MgYAl (10-10) surface (P-62m), 19.0-Å-thick slab by GGA-PBEsol -> surface formation energy 1.4 J/m2
Ti<sub>2</sub>N<sub>2</sub>O (010) surface (Cmc2<sub>1</sub>), 12.0-Å-thick slab by GGA-PBEsol -> surface formation energy 1.4 J/m2